Calculated properties

amorphous form of InGaZnO<sub>4</sub>, Ga atom (bonded to 4 O; to 5 O without the defect; 2.21 Å from the defect) at an O vacancy (charge 0; the missing O was bonded to 2 Ga and 1 Zn; nearest metals In at 2.1 Å, Zn at 2.1 Å, Ga at 2.2 Å, Ga at 2.9 Å and In at 3.2 Å); HSE06 on r2SCAN geometries (remark: such values missed their lab check; a learned potential made the glass; the sign means little, as η is near 1); ⁷¹Ga quadrupole coupling C_Q (eQV_zz/h) -9.7 MHz
In-Ga-Zn oxide (amorphous, 1:2:1 metal atomic ratio), Ga atom (bonded to 5 O; 1.96 Å from the defect) at an O vacancy (charge +2; the missing O was bonded to 3 Ga; nearest metals Ga at 2.0 Å, Ga at 2.1 Å, Ga at 2.2 Å, Zn at 2.7 Å and Zn at 3.1 Å); DFT-r2SCAN (remark: such values missed their lab check; a learned potential made the glass); ⁷¹Ga quadrupole coupling C_Q (eQV_zz/h) 20.0 MHz; η<sub>Q</sub> 0.33
In-Ga-Zn oxide (amorphous, 3:1:1 metal atomic ratio), Ga atom (bonded to 4 O at 1.83 to 1.86 Å), no defects, quench #2; DFT-r2SCAN (remark: such values missed their lab check; a learned potential made the glass); ⁷¹Ga quadrupole coupling C_Q (eQV_zz/h) 15.2 MHz; η<sub>Q</sub> 0.82
In-Ga-Zn oxide (amorphous, 1:1:2 metal atomic ratio), Ga atom (bonded to 4 O at 1.84 to 1.88 Å), no defects, quench #4; DFT-r2SCAN (remark: such values missed their lab check; a learned potential made the glass); ⁷¹Ga quadrupole coupling C_Q (eQV_zz/h) -10.7 MHz; η<sub>Q</sub> 0.82
In-Ga-Zn oxide (amorphous, 1:3:6 metal atomic ratio), Ga atom (bonded to 4 O at 1.81 to 1.93 Å), no defects, quench #3; HSE06 on r2SCAN geometries (remark: such values missed their lab check; a learned potential made the glass); ⁷¹Ga quadrupole coupling C_Q (eQV_zz/h) 24.2 MHz
amorphous Ga-Zn-O with Ga:Zn = 1:1, Ga atom (bonded to 4 O; 1.76 Å from the defect) at an O vacancy (charge +2; the missing O was bonded to 2 Ga and 2 Zn; nearest metals Ga at 1.8 Å, Ga at 2.4 Å, Zn at 2.5 Å, Zn at 2.8 Å and Zn at 2.8 Å); LAK on r2SCAN geometries (remark: such values missed their lab check; a learned potential made the glass; includes a lasting rearrangement of the glass); ⁷¹Ga quadrupole coupling C_Q (eQV_zz/h) -15.7 MHz
amorphous form of Ga<sub>2</sub>O<sub>3</sub>, Ga atom (bonded to 4 O; 3.03 Å from the defect) at interstitial H (charge -1; as H on metal; nearest metals Ga at 1.5 Å, Ga at 3.0 Å, Ga at 3.1 Å, Ga at 3.1 Å and Ga at 3.2 Å); HSE06 on r2SCAN geometries (remark: such values missed their lab check; a learned potential made the glass; usually not the lowest form at this charge); ⁷¹Ga quadrupole coupling C_Q (eQV_zz/h) -27.2 MHz
amorphous In-Ga-Zn oxide (In:Ga:Zn = 1:3:2), Ga atom (bonded to 4 O; 3.93 Å from the defect) at an O vacancy (charge 0; the missing O was bonded to 1 In, 1 Ga and 1 Zn; nearest metals Zn at 1.7 Å, In at 2.0 Å, Ga at 2.6 Å, Zn at 3.2 Å and Ga at 3.6 Å); LAK on r2SCAN geometries (remark: such values missed their lab check; a learned potential made the glass); ⁷¹Ga quadrupole coupling C_Q (eQV_zz/h) 9.8 MHz
In-Ga-Zn oxide (amorphous, 10:1:1 metal atomic ratio), Ga atom (bonded to 4 O; to 5 O without the defect; 2.52 Å from the defect) at an O vacancy (charge +2; the missing O was bonded to 2 In, 1 Ga and 1 Zn; nearest metals Zn at 1.9 Å, In at 2.3 Å, In at 2.5 Å, Ga at 2.5 Å and Ga at 3.6 Å); LAK on r2SCAN geometries (remark: such values missed their lab check; a learned potential made the glass); ⁷¹Ga quadrupole coupling C_Q (eQV_zz/h) 21.8 MHz
In-Ga-Zn oxide (amorphous, 2:1:1 metal atomic ratio), Ga atom (bonded to 5 O; 3.93 Å from the defect) at an O vacancy (charge 0; the missing O was bonded to 2 In, 1 Ga and 1 Zn; nearest metals Zn at 1.4 Å, In at 2.3 Å, In at 2.4 Å, Ga at 2.4 Å and Zn at 3.5 Å); HSE06 on r2SCAN geometries (remark: such values missed their lab check; a learned potential made the glass; it may ionize in a larger cell); ⁷¹Ga quadrupole coupling C_Q (eQV_zz/h) 13.5 MHz
amorphous In-Ga-O with In:Ga = 1:1, Ga atom (bonded to 5 O; 3.83 Å from the defect) at an O vacancy (charge +2; the missing O was bonded to 3 In and 1 Ga; nearest metals In at 2.2 Å, Ga at 2.3 Å, In at 2.5 Å, In at 2.6 Å and Ga at 3.8 Å); LAK on r2SCAN geometries (remark: such values missed their lab check; a learned potential made the glass); ⁷¹Ga quadrupole coupling C_Q (eQV_zz/h) 19.8 MHz
amorphous Ga-Zn-O with Ga:Zn = 1:5, Ga atom (with a share of the trapped electrons; neighbours O at 1.84, 1.89 and 1.95 Å; nearest metal Zn at 2.34 Å; 2.46 Å from the defect) at an O vacancy holding one H (charge -1; as H on metal; the missing O was bonded to 2 Ga and 1 Zn; nearest metals Ga at 1.7 Å, Zn at 1.8 Å, Ga at 2.5 Å, Zn at 3.1 Å and Zn at 3.3 Å); HSE06 on r2SCAN geometries (remark: such values missed their lab check; a learned potential made the glass; metals trap two of the electrons, and in HSE06 such forms are almost never as stable as charge +1); ⁷¹Ga quadrupole coupling C_Q (eQV_zz/h) 30.2 MHz; η<sub>Q</sub> 0.71